At the r2SCAN+rVV10 level, Hg$_{2}$GeBi$_{4}$ (Pm, no. 6) shows a density of 9.84 g/cm³, an energy above competing phases of 45 meV/atom, a cohesive energy of 2.20 eV/atom and a states at Fermi level of 0.16 per eV per atom.
At the r2SCAN+rVV10 level, SnSe$_{3}$ (I4/mmm, no. 139) shows a volume of 24.4 Å³ per atom.
According to r2SCAN, WFe$_{2}$CoP$_{2}$ (Pmn2$_{1}$, no. 31) has a self-consistent anisotropy field in r2SCAN of 8.2 T, a self-consistent magnetic hardness κ in r2SCAN of 2.27, a self-consistent bound on the energy product in r2SCAN of 128 kJ/m³ and a magnetisation μ0M in r2SCAN of 0.80 T.
According to r2SCAN, NbTl$_{3}$Sn (R-3m, no. 166) has a shear modulus of 40 GPa and a Young's modulus of 99 GPa.
At the r2SCAN level, Sc5C3As (Cmcm) shows a volume of 15.5 Å³ per atom.
According to r2SCAN, RbPO3 (C2/c) has a density of 3.36 g/cm³, an energy above competing phases of 148 meV/atom and a cohesive energy of 4.83 eV/atom.
At the r2SCAN level, zinc-blende manganese telluride shows a density of 4.83 g/cm³, an energy above competing phases of 21 meV/atom and a cohesive energy of 3.34 eV/atom. Experiment gives MnTe (P63/mmc) a cohesive energy of 585 kJ/mol (heats of formation). Experiment gives MnTe (α, NiAs type, P63/mmc) a density of 6.062 g/cm³ (298 K, X-ray unit cell volume).
At the r2SCAN level, the WNiB (101) surface (Pnma, no. 62) (ISPIN = 1) shows a work function of 5.00 eV.
According to r2SCAN, La5Rh3Se2 (Cmmm) has a net moment of 0.00 μB per atom.
At the r2SCAN level, the Be$_{2}$GaAl$_{5}$Si$_{2}$N$_{10}$ (10-1) surface (P2$_{1}$, no. 4) shows a surface energy of 2.14 J/m².
At the r2SCAN+DMFT at 600 K with a fixed double counting level, MnAl12 (Im-3) shows a magnetic ions' share of the states at the poorer edge of the gap by DMFT, taken as 0 if there is no gap or a wide band sets it of 0.00 %.
At the r2SCAN+rVV10 level, CTeO$_{5}$ (P-1, no. 2) shows a density of 4.22 g/cm³, an energy above competing phases of 41 meV/atom and a cohesive energy of 4.63 eV/atom.
At the r2SCAN level, W4Fe2Ge (I4/mmm) shows a volume of 14.6 Å³ per atom.
At the SCAN level, BaB$_{2}$C$_{4}$ (C2, no. 5) shows a calculated band gap of 0.00 eV.
At the r2SCAN+rVV10 level, the Bi$_{2}$Mg$_{10}$Te$_{7}$ (20-1) surface (C2, no. 5) shows a surface energy of 0.50 J/m².
At the r2SCAN+rVV10 level, SiSb$_{4}$ (R-3m, no. 166) shows a density of 6.50 g/cm³, an energy above competing phases of 224 meV/atom, a cohesive energy of 2.98 eV/atom and a states at Fermi level of 0.45 per eV per atom.
At the r2SCAN level, NiCr$_{2}$S$_{4}$ (C2/m, no. 12) shows a bulk modulus of 81 GPa.
According to r2SCAN, Mg$_{2}$V$_{3}$S$_{5}$ (P-6m2, no. 187) has a density of 3.63 g/cm³, an energy above competing phases of 23 meV/atom and a cohesive energy of 4.66 eV/atom.
At the r2SCAN level, Nb$_{4}$Ge$_{3}$ (Pbam, no. 55) shows an energy of formation of -0.49 eV per atom.
At the r2SCAN level, BaCu$_{6}$Ga$_{6}$ (P4/mbm, no. 127) shows a net moment of 0.00 μB per atom.
According to r2SCAN+rVV10, AlHTe (Immm, no. 71) has a density of 2.94 g/cm³ and a cohesive energy of 3.02 eV/atom.
At the r2SCAN level, Fe$_{5}$CoGe$_{2}$ (Pn-3m, no. 224) shows a largest atomic moment of 2.80 μB, a magnetisation of 1.66 T, a size of the spin polarisation at Fermi level of 41 % and a lead of parallel spins over the best other order of 71 meV per magnetic atom.
At the r2SCAN+U level, tetragonal CrO6RuSr2 (P4/mcc) shows a volume of 11.8 Å³ per atom.
At the PET-OMat, harmonic, on a structure that the potential relaxed and DFT didn't level, Sc4MgSi2 (Ibam) shows a lowest optical phonon at Γ (negative if imaginary) by a learned potential of 40 cm⁻¹, a highest phonon at Γ without the LO shift by a learned potential of 357 cm⁻¹, a lowest phonon among the waves that double the cell (negative if imaginary) by a learned potential of 19 cm⁻¹, a most imaginary phonon (negative, or 0 if there is none) by a learned potential of 0 cm⁻¹, a top of the phonon spectrum by a learned potential of 357 cm⁻¹ and a mean phonon frequency by a learned potential of 205 cm⁻¹.
According to HSE06, Li$_{2}$CoP$_{4}$O$_{12}$ (P-1, no. 2) has a net moment of 0.00 μB per atom.
According to r2SCAN+rVV10, the InSn$_{2}$Sb (01-12) surface (R3m, no. 160) has a surface energy of 0.67 J/m².
According to r2SCAN+U, Cu$_{3}$NiO$_{6}$ (C2/m, no. 12) has a calculated band gap of 0.06 eV.
According to r2SCAN+U, MgV$_{2}$O$_{3}$ (I4/mmm, no. 139) has a shear modulus of 109 GPa and a Young's modulus of 273 GPa.
According to r2SCAN+rVV10, Ga3S4 (Cc) has a net moment of 0.00 μB per atom.
At the r2SCAN level, AlHfVO$_{6}$ (P2$_{1}$/c, no. 14) shows a volume of 10.0 Å³ per atom.
According to r2SCANh, Sr2MnO3 (Pca21) has an energy of formation of -2.62 eV per atom.
According to r2SCAN+rVV10, HfGeF8 (Cccm) has a net moment of 0.00 μB per atom.